First-principles data

(001)-oriented As1 Ga1 Ta1 surface (C2), 11.3 Å thin film by PBEsol → density of states within about 0.2 eV of the Fermi level 0.523 states/eV per atom
H6 Li1 Sr1 Ti1 (F-43m), neutral vacant Li site, 36-atom supercell by PBE → net spin moment of the cell 3 μB, largest spin moment on one atom 0.640 μB